Crystal & System & Functional & Remark & Core-level Ti 2p3/2 binding-energy shift (relative to the substrate's own line) [eV] \\
\hline
bare TiN (100) substrate & surface Ti atom (bonded to 5 N, and to O of the adsorbate; 0.1 Å below the adsorbate-free surface's top heavy atom) beside intact adsorbed iPrOH, areal coverage of 0.86 per square nanometer & RPBE ΔSCF on r2SCAN+rVV10 geometries & its lab check passed, but had no case like this & 0.13 \\
TiSi$_{2}$(001) (Strukturbericht C54, clean surface) & surface Ti atom (bonded to 8 Si, and to Cl of the adsorbate; level with the adsorbate-free surface's top heavy atom; one of 3 alike) beside reacted SiCl4 (split into Cl3Si (on Si and Ti) and Cl (on Ti)), areal coverage of 0.64 per square nanometer & PBEsol ΔSCF on r2SCAN+rVV10 geometries & its lab check passed, but had no case like this; the thin slab distorts; the surface is metastable, as it has a lower form; other products may be lower & 0.49 \\